DFT results

| formula | case | method | remark | result |
|---|---|---|---|---|
| clean W(110) | reaction ZrCp(NMe2)3 → C11H22N3Zr* + H* (by C-H scission; ZrCp(NMe2)3 = (cyclopentadienyl)tris(dimethylamido)zirconium), lateral cell area: 1.13 nm² | optB88-vdW//r2SCAN+rVV10 | not checked against measurements | reaction energy (from the separated reactants to the adsorbed products) -3.82 eV |
| the reaction HCO* → CH* + O* on Si-terminated TaSi2(10-12) | - | rev-vdW-DF2 | not checked against measurements; the surface itself rearranges | reaction energy (each species adsorbed separately) -1.88 eV |
| β-Si3N4(0001) with 6.0 OH and 6.0 NH per nm² | reaction N-H* + RuO4 → N-RuO3(OH)*, 1.50 nm² cell | HSE06-D3(BJ)//r2SCAN+rVV10 | not checked against measurements; its electronic state is in doubt; the slab has a lower form | reaction energy (from the separated reactants to the adsorbed products) 1.54 eV |
| otherwise clean Si(001)-2×1 | reaction SiH3* → SiH2* + H* (decomposition of an adsorbed fragment; the group's H moves to a surface Si atom that is bonded to its site, and its Si atom bonds to a surface Si atom that is bonded to its site) at neighbouring atoms of two dimers in one row (Si-SiH3 and Si-H), 2.36 nm² cell | rev-vdW-DF2//r2SCAN+rVV10 | not checked against measurements | reaction energy (to the product, at the best site found) -0.91 eV |